According to r2SCAN meta-GGA, an O atom (bonded to 1 In, 1 Ga and 1 Zn at 1.91 to 2.04 Å) in low-density amorphous structure of InGaZnO4 at 5.53 grams per cubic centimetre (quenched structure 6, no defects) (remark: such values missed their lab check; a learned potential made the glass; the sign means little, as η is near 1) has a C_Q(¹⁷O) of 4.46 MHz and an asymmetry parameter η of the electric field gradient tensor of 0.91.